Task: estimate the PBEsol result for CdZn2O3 (Imm2) (+3% (001) biaxial strain, out-of-plane dimension fixed).
Answer: ⟨σ∥⟩ (tension positive) 7.096 GPa

Q: What does PBE+D3(BJ) give for NbSSe (P-6m2) (+1% [1-100] uniaxial strain) (remark: doubtful: the differences between the cells may be largely numerical noise or rounding)?
A: The near-Fermi-level density of states (DOS, window half-width ≈ 0.2 eV) is 0.901 states/eV per atom.

Task: estimate the HSE06@PBE result for K4AgAuBi2 (C2/m) (ε_biax = +1% in the (100) plane).
Answer: computed band gap 1.4 eV

Q: What does PBEsol give for Nb3Ru2Al7 (Fmmm)?
A: The computed band gap is 0.0 eV.